First-principles data

compound & case & method & remark & mean Cl-Hf ICOHP for added chlorine bonded to 2 Hf [eV] & average covalent bond order ICOBI between Cl and Hf for newly added Cl bonded to 2 Hf \\
\hline
initially clean m-HfO₂(1̄11) after O → 2 Cl exchange at 1.5 O sites per nm² & 1.31 nm² slab cell & r2SCAN+rVV10 & from a provisional projection & -3.00 & 0.45 \\